Compound & Symmetry & Theory & Softest optical mode frequency at q = 0 (negative if unstable) [1/cm] \\
\hline
trigonal TiAgAl₃ & #156 & DFT-PBEsol & 123.6 \\